At the SevenNet-l3i5 (machine-learned potential) level, GeSeSnTe (Amm2) (biaxial ε∥ = -0.75%, (001) plane) shows a volume of 28.0 Å³/atom. According to DFT (PBE), AgCu2Pd (P4/mmm) has a volume of 14.2 Å³/atom. At the GFN1-xTB (tight binding) level, ordered Sn0.5Ge0.5 (R-3m) (uniaxial strain ∥ [11-20]: +2.25%) shows a volume of 28.6 Å³/atom. According to DFT (r2SCAN), Mg2O3Zn (P-3m1) (uniaxial strain ∥ [0001]: -2.4%) has a volume of 9.3 Å³/atom.